Formula, Case, Functional, Remark, Result
amorphous indium gallium zinc oxide with an atomic ratio of In:Ga:Zn = 1:4:1, "Ga atom (bonded to 4 O; 3.76 Å from the defect) at an O vacancy (charge 0; the missing O was bonded to 2 Ga and 1 Zn; nearest metals Ga at 1.5 Å, Ga at 1.6 Å, Zn at 2.7 Å, Ga at 3.0 Å and Ga at 3.5 Å)", HSE06 on r2SCAN geometries, such values missed their lab check; a learned potential made the glass, ⁷¹Ga quadrupolar coupling constant C_Q 21.1 MHz
amorphous Ga-Zn oxide (Ga:Zn = 5:1), "Ga atom (bonded to 4 O; 3.76 Å from the defect) at an O vacancy with one H 2.1 Å away (charge -1; as H on metal; the missing O was bonded to 3 Ga; the metals nearest to the vacant site are Ga at 1.5 Å, Ga at 1.7 Å, Ga at 2.5 Å, Ga at 3.5 Å and Zn at 3.5 Å)", DFT (r2SCAN), such values missed their lab check; a learned potential made the glass; metals trap two of the electrons, ⁷¹Ga quadrupolar coupling constant C_Q 5.8 MHz; η (EFG) 0.71